- monoclinic ZnHg3Se2STe [Pm]: Stillinger-Weber (force field) bulk modulus B 58 GPa
- trigonal Fe2Ga2Ge [P-3m1]: TM (remark: not the ground state) mean atomic volume 14.0 Å³/atom
- InCl2Br [C2/m], +4.5% shear strain between [010] and [001]: LDA lowest optical-branch frequency at the BZ center (negative for an imaginary mode) 53.20 1/cm
- CuSn2 [Fm-3m]: r²SCAN mean atomic volume 22.1 Å³/atom
- rhombohedral Ti2IrAl3 [R-3m]: SevenNet-0 (machine-learned potential) C44 44.41 GPa, Hill-averaged Poisson ratio 0.350, longitudinal wave velocity of the polycrystalline aggregate 5.527 km s⁻¹, transverse elastic wave velocity in the polycrystal 2.655 km s⁻¹, elastic Debye temperature θ_D 355.5 K
- tetragonal K2HgSiS4 [I-42m]: WC mean atomic volume 27.7 Å³/atom
- MgZn2In2O6 [R3m]: PBEsol lowest optical-branch frequency at the BZ center (negative for an imaginary mode) 54.56 1/cm
- Y3Ag4InTe8 [C2/m]: MACE-MPA-0 (machine-learned potential) (remark: doubtful) lowest optical-branch frequency at the BZ center (negative for an imaginary mode) -35.67 1/cm